Calculated properties

Calculations on a neutral Rh-on-Cu antisite in cubic ScRhCu4 (F-43m, no. 216) (24-atom cell) with DFT-HSE06 yield a D(E) averaged from about 0.4 eV below to about 0.4 eV above EF of 0.399 states/eV per atom.

Calculations on rhombohedral MgSc2Au4In (R-3m, no. 166) with DFT-PBEsol yield a D(E) averaged from about 0.2 eV below to about 0.2 eV above EF of 0.467 states/eV per atom, a GH of 34.71 GPa, an E_VRH of 94.50 GPa, a c11 of 177.6 GPa, a c12 of 91.78 GPa and a c13 of 74.62 GPa.

With DFT-HSE06, we obtain for a (10-10)-oriented hexagonal Sc3Cu4Si2 surface (P-62m, no. 189) (5.5 Å film) an E_vac − EF of 3.44 eV.

Calculations on the (100) surface of InBi (I4/m) (12.0 Å film) with DFT-r2SCAN yield a ⟨dNN⟩ of 3.135 Å, a slab thickness between the outermost nuclei of 9.519 Å and a minimum distance between any two atoms of 3.078 Å.